Q: What does r²SCAN+rVV10 give for C16H18Cu4I4N6 (P-1)?
A: The H 1s orbital occupancy per atom is 0.6, the H 1s-band center vs. VBM (occupied states) is -6.41 eV, the I 5p orbital occupancy per atom is 5.5 and the I 5p-band center vs. VBM (occupied states) is -2.27 eV.

Task: estimate the r²SCAN shifted to the HSE06 gap result for Cs2Pt(CN)4Cl2 (C2/c).
Answer: real part of the refractive index at 589 nm with the electric field 22° off the a axis 1.71, principal index of refraction at λ = 589 nm with vibration direction 64° from c 1.75 and real part of the refractive index for E ∥ b at 589 nm 1.77

Task: estimate the r²SCAN result for YAg3Ga3 (P21/m).
Answer: bulk resistivity times mean free path along the axis where the product is largest 31.8 ×10⁻¹⁶ Ω m²

Task: estimate the r²SCAN result for Ca3Ga3Ge2 (Cmcm).
Answer: Bader volume averaged over Ca sites 15.1 Å3, Bader volume averaged over Ga sites 27.0 Å3 and Bader volume averaged over Ge sites 30.1 Å3

Q: What does r²SCAN shifted to the HSE06 gap give for RbCuMnSe2 (I-4m2)?
A: The long-wavelength limit of the optical refractive index n_∞ is 2.38, the high-frequency dielectric constant is 5.64, the index of refraction at 589 nm is 2.57, the long-wavelength birefringence is 0.155, the 589 nm birefringence is 0.220 and the direct absorption edge (α = 1 μm⁻¹) is 2.68 eV.

Q: What does r²SCAN give for Rh3In2Ga (Cmmm)?
A: The mean imaginary part of the interband dielectric function from 800 to 2500 nm is 20.

Task: estimate the r²SCAN result for Cs2Zr(IO3)6 (R-3).
Answer: energy above hull (E_hull) 0.0 meV per atom, cohesion energy 3.39 eV per atom, density ρ 4.86 g/cc and SOC-corrected formation energy -0.939 eV per atom

Task: estimate the r²SCAN result for CaAuSb (P63mc).
Answer: plasma frequency 1.14 eV, square root of the mean-square Fermi velocity 7.41 ×10⁵ m/s, figure of merit ρ_0λ 302 ×10⁻¹⁶ Ω m², minimum unscreened plasma frequency 0.44 eV, largest principal plasma frequency 1.36 eV and ρλ product along the best axis 218 ×10⁻¹⁶ Ω m²

Task: estimate the r²SCAN result for CaScIO6 (P-31c).
Answer: energy separation ΔE to the next valence band 0.00 eV

Q: What does r²SCAN+rVV10 give for Sr2CuO2IBr (I4mm)?
A: The ΔE_f is -2.12 eV per atom.

Q: What does r²SCAN+rVV10 shifted to the HSE06 gap give for RbBaAs (Pnma)?
A: The index of refraction for a-polarized light (589 nm) is 3.33, the real part of the refractive index for E ∥ b at 589 nm is 3.00 and the n_c(589 nm) is 2.99.

Q: What does r²SCAN give for BaPd5Ag7 (Imm2)?
A: The interband ε_2 at 3 eV is 9.2 and the interband ε_2 at 5 eV is 4.4.